Simulation summary

adsorbed MoCl5 on the Mo–Si-terminated t-MoSi2(110) surface (t = tetragonal) | detailed balance with unit sticking on optB88-vdW//rev-vdW-DF2 (remark: the same calculation in rev-vdW-DF2 missed its lab check on binding energies) | log10 of the desorption rate constant in s⁻¹ (200 °C) -41.6 | log10 of the desorption rate constant in s⁻¹ (300 °C) -31.2 | log10 of the desorption rate constant in s⁻¹ (400 °C) -23.8
AlCl_ads on molybdenum (321) | detailed balance with unit sticking on r2SCAN+rVV10//rev-vdW-DF2 (remark: the same calculation in rev-vdW-DF2 missed its lab check on binding energies) | log10 of the desorption rate constant in s⁻¹ (200 °C) -27.8 | log10 of the desorption rate constant in s⁻¹ (300 °C) -20.1 | log10 of the desorption rate constant in s⁻¹ (400 °C) -14.8
cyclo[C(C(CH2)(CH3))CHCHC(CH3)CHCH] adsorbate on the (10-11) surface of ruthenium | detailed balance with unit sticking on rev-vdW-DF2 (remark: this method missed its lab check on binding energies) | log10 of the desorption rate constant in s⁻¹ (200 °C) -24.5 | log10 of the desorption rate constant in s⁻¹ (300 °C) -16.7 | log10 of the desorption rate constant in s⁻¹ (400 °C) -11.2
adsorbed Zn(C2H5)(hfac) on iridium (111), hfac: hexafluoroacetylacetonate | detailed balance with unit sticking on r2SCAN+rVV10//rev-vdW-DF2 (remark: the same calculation in rev-vdW-DF2 missed its lab check on binding energies; some starts fell apart, so it may be short-lived) | log10 of the desorption rate constant in s⁻¹ (200 °C) -16.2 | log10 of the desorption rate constant in s⁻¹ (300 °C) -9.8 | log10 of the desorption rate constant in s⁻¹ (400 °C) -5.3
SiO adsorbed on Si-terminated C54-TiSi2(111) | detailed balance with unit sticking on optB88-vdW//rev-vdW-DF2 (remark: the same calculation in rev-vdW-DF2 missed its lab check on binding energies) | log10 of the desorption rate constant in s⁻¹ (200 °C) -6.3 | log10 of the desorption rate constant in s⁻¹ (300 °C) -2.3 | log10 of the desorption rate constant in s⁻¹ (400 °C) 0.4
Al(C2H5)2Cp adsorbed on Al/Co-terminated CoAl(110) | detailed balance with unit sticking on rev-vdW-DF2 (remark: this method missed its lab check on binding energies) | log10 of the desorption rate constant in s⁻¹ (200 °C) -11.8 | log10 of the desorption rate constant in s⁻¹ (300 °C) -6.1 | log10 of the desorption rate constant in s⁻¹ (400 °C) -2.1
CH3OH_ads on tungsten (110) | detailed balance with unit sticking on rev-vdW-DF2 (remark: this method missed its lab check on binding energies) | log10 of the desorption rate constant in s⁻¹ (200 °C) 7.2 | log10 of the desorption rate constant in s⁻¹ (300 °C) 8.7 | log10 of the desorption rate constant in s⁻¹ (400 °C) 9.7
cyclo[C(CHCH3)CHCHCHCH] adsorbed on Rh(111) | detailed balance with unit sticking on r2SCAN+rVV10//rev-vdW-DF2 (remark: the same calculation in rev-vdW-DF2 missed its lab check on binding energies; the slab's lower magnetic state isn't used) | log10 of the desorption rate constant in s⁻¹ (200 °C) -24.9 | log10 of the desorption rate constant in s⁻¹ (300 °C) -17.2 | log10 of the desorption rate constant in s⁻¹ (400 °C) -11.8